Computed values

a 5-layer stack of MoSe2 in AbA BcB AbA BcB CaC stacking, sites lettered from the bottom, anions in capitals
functional: rev-vdW-DF2 with spin-orbit coupling
remark: not checked against measurements
absolute Γ-point VBM position (referenced to the vacuum above): -5.277 eV
fraction of the VBM state localized on layer 1 from the bottom: 3 %
fraction of the VBM state localized on layer 2 from the bottom: 18 %
fraction of the VBM state localized on layer 3 from the bottom: 30 %
fraction of the VBM state localized on layer 4 from the bottom: 36 %
fraction of the VBM state localized on layer 5 from the bottom: 13 %

rutile tin dioxide, Ir_Sn defect, lowest-energy structure taken separately for each charge
functional: r²SCAN
remark: the supercell may bias an open shell's anisotropy; not checked against measurements
algebraically smallest eigenvalue of Pij, the elastic dipole tensor, in the 0 charge state (positive if the crystal expands): -5.6 eV
intermediate principal elastic dipole component, charge 0 (sign convention: positive = expansive): -4.4 eV
maximum eigenvalue of the elastic dipole tensor Pij for q = 0 (positive = expansive): -2.8 eV

V_O + 2H defect close to the orthorhombic Hf0.5Zr0.5O2(100)/amorphous Al2O3 interface, z = 0.7 Å into amorphous Al2O3, with z = 0 at interface 1
functional: HSE
remark: one site in one model
net spin moment of the cell at charge +2: 0.00 Bohr magnetons

hydroxylated monoclinic ZrO2(001), with 7.5 bridging OH per nm², after adsorbing 5.6 HF per nm², reaction HF(g) → HF(surface, split or whole), 1.07 nm² cell
functional: rev-vdW-DF2//r2SCAN+rVV10
remark: not checked against measurements; a lower structure may exist; a rebuilt layer, which a real surface needn't reach
mean energy of reaction for building up this coverage from zero: -1.34 eV
mean ΔE_rxn from 3.7 nm⁻² up to this coverage: -1.39 eV

CuAl2 (copper dialuminide) in I4/mcm, Nb_Al defect, chemical-potential range limited by precipitation of the pure elements or by vacancies forming spontaneously, without other compounds as competing phases
functional: optB86b-vdW on r2SCAN geometries
remark: not checked against measurements
defect formation energy of dissolved Nb, Cu-rich chemical potentials, bulk Nb reference: 0.06 eV
defect formation energy of dissolved Nb, Al-rich chemical potentials, bulk Nb reference: 0.30 eV

interstitial H in amorphous In-W-Zn oxide (In:W:Zn = 3:1:2), 155-atom sample no. 3
functional: HISS + transition-state theory with r2SCAN prefactors
remark: a learned potential made the glass; the activation energy is too high, to judge by measurements on In-Ga-Zn oxides
log D (base 10, D in cm²/s) for the +1 charge state at 100 °C: -18.9
log D (base 10, D in cm²/s) for the +1 charge state at 200 °C: -15.1
log D (base 10, D in cm²/s) for the +1 charge state at 300 °C: -12.7
log D (base 10, D in cm²/s) for the +1 charge state at 400 °C: -11.0

oxygen-modified NiSi(010) (initially bare, 0.9 adsorbed O/nm², Pnma indexing with b as the smallest lattice constant), surface area of 1.13 nm² per cell
functional: r2SCAN+rVV10
remark: a rebuilt layer, which a real surface needn't reach; the starting surface has a lower form
work function: 4.98 eV
ΔΦ relative to the unmodified surface: 0.20 eV

(111) surface of TiN with a full NH overlayer where the next nitrogen layer would lie, C atom (in C7H13N2Ti; bonded to H, 2 C and Ti; one of 5 alike) of the adsorbed product of the step N-Ti(C5H5)(NMe2)2* + NH3 → N-Ti(C5H5)(NH2)(NMe2)* + HNMe2 (earlier: TiCp(NMe2)3 binds at N-H and loses NMe2 as HNMe2), coverage 1.08 × 10¹⁴ cm⁻²
functional: PBEsol ΔSCF on r2SCAN+rVV10 geometries
remark: its lab check passed, but had no case like this; an idealized termination; the product may have lower forms; the hole is probably overscreened in this small cell; a charge-transfer final state, so the main line may lie higher
C 1s binding energy (referenced to the Fermi level, calibrated to one measured line): 285.48 eV